DFT results

Within r²SCAN, an Al-for-Si substitution (site 7 of 8) in RuCoNi6Si8 in Pm (on 1 of 16 sublattice sites) is found to have a near-Fermi-level density of states (DOS, window half-width ≈ 0.4 eV) of 0.262 states/eV per atom.

GeSi2N4 in Pm was studied in r²SCAN, where its mean interatomic distance between germanium and its 4 nearest neighbouring atoms equals 1.822 Å.

A neutral C vacancy (next to 3 Nb and 3 Ta) in Ta3Nb2TiC6 in P-1 (24-atom simulation cell) was studied in LDA, where its near-Fermi-level density of states (DOS, window half-width ≈ 0.4 eV) equals 0.342 states/eV per atom.

The (11-20) facet of Ba2Zn2O2SeTe in P3m1 (film thickness 8.4 Å) was studied in HISS+SOC, where its VBM depth below vacuum equals 4.8 eV.

CaAgGe2 in Pnma was studied in LDA, where its calculated band gap equals 0.0 eV.

Within HSE06, a neutral Ag vacancy in AgIn3As2Se2 in P-4m2 (32-atom simulation cell) is found to have a calculated widest band gap in the vicinity of the Fermi level of 0.613 eV and a calculated E_LUMO − E_HOMO of 0.000 eV.

A (001)-oriented film of Mg2Pd4Sn3 (~9 Å thick ({0001} of the parent hexagonal lattice), outermost Sn replaced by Ga) was studied in HSE06, where its vacuum work function equals 4.6 eV.

A 2D slab of La2SnI2 in P-3m1 (3-layer-thick film) was studied in LDA, where its EA equals 4.7 eV.